Calculated properties

We ran rev-vdW-DF2 on a bilayer of H-MoSTe (S-Mo-Te from the bottom) in AbA CaC stacking (sites lettered from the bottom, anions in capitals) (remark: not checked against measurements; rough, as the gap is nearly or fully closed) and found that its calculated band gap is 0.01 eV. When a N atom occupying an O lattice site neighboring a Na atom occupying a Mg lattice site in magnesia (charge +1, spin 1/2, about Cs symmetry, nucleus: Mg with 5 O at 1.93 to 2.15 Å and 1 N at 1.97 Å, 1.97 Å from the atom with the most spin) is calculated with PBEsol on HSE06 geometries (remark: this charge is never the stable one; the isotropic part lacks core polarization), the isotropic ²⁵Mg hyperfine coupling a is 2.29 MHz and the axial ²⁵Mg hyperfine coupling b (A∥ = a + 2b) is -0.27 MHz. We ran transition-state theory with Eckart tunneling on r²SCAN-D4//ωB97X-D3(BJ) on gas-phase ligand exchange between MoOCl3 and Zn(C2H5)2 to form MoO(C2H5)Cl2 and Zn(C2H5)Cl (remark: not checked against measurements; a lower saddle may exist; overstated, as the saddle lies below the reactants) and found that its log10 of the rate constant in cm³ molecule⁻¹ s⁻¹ (100 °C, high-pressure limit) is -14.1, its log10 of the rate constant in cm³ molecule⁻¹ s⁻¹ (200 °C, high-pressure limit) is -14.6, its log10 of the rate constant in cm³ molecule⁻¹ s⁻¹ (300 °C, high-pressure limit) is -14.9 and its log10 of the rate constant in cm³ molecule⁻¹ s⁻¹ (400 °C, high-pressure limit) is -15.1. When the aqueous reaction Si(OH)3-NHSi(NH2)3 + HF + H3O⁺ (Si–N cleavage, silicon nitride cluster model) (3 further explicit waters, etchant at 1 mol/L, its parts already together, associative path) is calculated with PBE0-D3(BJ)/SMD//B3LYP-D4 (remark: this method missed its lab check), the Gibbs energy of the reactant complex relative to the separated reactants (25 °C) is -48.5 kJ/mol, the Gibbs energy of the first transition state relative to the separated reactants (Si-F forms, 25 °C) is -19.0 kJ/mol, the Gibbs energy of the first intermediate relative to the separated reactants (adduct, 25 °C) is -30.9 kJ/mol, the Gibbs energy of the second transition state relative to the separated reactants (H transfer, 25 °C) is -6.5 kJ/mol, the Gibbs energy of the second intermediate relative to the separated reactants (adduct, 25 °C) is -55.2 kJ/mol and the Gibbs energy of the third transition state relative to the separated reactants (Si-N breaks, 25 °C) is -47.4 kJ/mol. We ran r2SCAN on Cl_i in a-Ga-Zn-O (Ga:Zn = 1:1) (charge -1, as a chloride ion, with Cl bonded to Zn at 2.34 Å, Zn at 2.34 Å) (remark: a learned potential made the glass) and found that its highest harmonic wavenumber of the defect's atoms, with the host held is 293 cm-1 and its Bader charge of that Cl is -0.67 e. When a Ga atom (bonded to 4 O; 2.94 Å from the defect) at interstitial H (charge -1; as H on metal; nearest metals In at 1.8 Å, In at 2.0 Å, Ga at 2.7 Å, Ga at 2.9 Å and Ga at 3.0 Å) in amorphous In-Ga oxide (In:Ga = 1:2) is calculated with r2SCAN (remark: such values missed their lab check; a learned potential made the glass; usually not the lowest form at this charge), the quadrupole coupling C_Q of ⁷¹Ga is 15.7 MHz and the field-gradient asymmetry η is 0.84. When the reaction N-SiH2(NHtBu)* + NH2 → N-SiH2(NH2)* + NHtBu (ligand's substitution by a radical; following N-H* + SiH2(NHtBu)2 → N-SiH2(NHtBu)* + tBuNH2; the grafted Si is bonded to one NH of the surface) on β-Si3N4(0001) surface with 6.0 NH2/nm² and 6.0 NH/nm² (1.50 nm² cell) is calculated with transition-state theory on r²SCAN+rVV10 (remark: not checked against measurements; a barrierless path may exist), the log10 of the rate constant of crossing the barrier in s⁻¹ (from the start of the path, 300 °C) is 11.6 and the log10 of the rate constant of crossing the barrier in s⁻¹ (from the start of the path, 400 °C) is 11.6. When Ga on Hf's site next to Y on Hf's site in HfZrO4 (space group Pc) (polar orthorhombic phase, Hf and Zr in alternate (001) planes, charge -1, spin 1/2, about C1 symmetry) is calculated with HSE06 (remark: a lower, rearranged state exists), the net spin on all the Ga atoms is -0.01 electrons, the net spin on all the Hf atoms is 0.00 electrons, the net spin on all the O atoms is 1.03 electrons, the net spin on all the Y atoms is 0.00 electrons and the net spin on all the Zr atoms is -0.01 electrons.